Calculated properties

When the band of the symmetric N-H stretch of hydrogen-bonded NH2 bonded to Hf and Si (one mode per cell) at the reacting site after the step N-H* + HfI4 → N-HfI3* + HI on β-Si3N4(0001) covered with NH2 (6.0 nm⁻²) and NH (6.0 nm⁻²) (lateral cell size 1.5 nm²) is calculated with r²SCAN+rVV10 (remark: such values missed their lab check in r2SCAN+rVV10; the product may have lower forms), the wave number (harmonic) is 3398 cm-1 and the harmonic frequency with H replaced by D is 2458 cm-1.
We ran PBEsol on the band of the bend of OH bonded to two Hf (the lower in wavenumber of 2 such; one mode per cell) at the reacting site after the step O-H* + ZrCl4 → O-ZrCl3* + HCl on hydroxylated monoclinic HfO2(-111) slab carrying 2.3 bridging and 2.3 terminal OH groups per square nanometer (lateral cell size 1.3 nm²) (remark: such values missed their lab check in r2SCAN+rVV10; the product may have lower forms) and found that its wave number (harmonic) is 1028 cm-1.
When the band of the Mo-O stretch of O bonded to Mo (one mode per cell) at the reacting site after the step MoO2Cl2 → MoO2Cl* + Cl* on clean (110) facet of rutile TiO2 (lateral cell size 1.1 nm²) is calculated with r²SCAN+rVV10 (remark: such values missed their lab check in r2SCAN+rVV10; the product may have lower forms), the wave number (harmonic) is 1038 cm-1.
When a S–N defect pair (S(As)–N(As)) in zinc-blende GaAs (F-43m) (charge +1, Cs symmetry, local vibrational mode: the highest of 3) is calculated with RPBE at r²SCAN's lattice (remark: the cell may be too small), the harmonic vibrational frequency (64-site supercell, single k-point) is 459 cm-1.